Simulation summary

1. AgCdN (#194): r2SCAN (remark: doubtful) density of electronic states g(E) within roughly 0.2 eV on either side of the Fermi level 0.114 states/eV per atom
2. CoAuIn$_{5}$Sn (#99), at 1.5 GPa: PBEsol density of electronic states g(E) within roughly 0.2 eV on either side of the Fermi level 0.483 states/eV per atom, DOS spin polarization near E$_{F}$ -3.24 %, maximum site-projected spin moment 0.620 μ_B
3. NaAu$_{2}$ (#227): PBEsol density of electronic states g(E) within roughly 0.2 eV on either side of the Fermi level 0.232 states/eV per atom
4. TaSnSe$_{4}$ (#10): PBE+D3(BJ) density of electronic states g(E) within roughly 0.2 eV on either side of the Fermi level 0.421 states/eV per atom